formula	system	theory	remark	thermochemical threshold E_th(0 K) [eV]
gas-phase dissociative electron attachment e⁻ + GaMe2Ph → GaMePh⁻ + CH3	-	ωB97M-V//ωB97X-D3(BJ)	not checked against measurements	2.01
the gas-phase dissociative electron attachment e⁻ + SiH3CH2SiH2Me → SiH3CH2SiHCH3⁻ + H	parent molecule: 1,3-disilabutane	CCSD(T)//ωB97X-D3(BJ)	not checked against measurements	2.68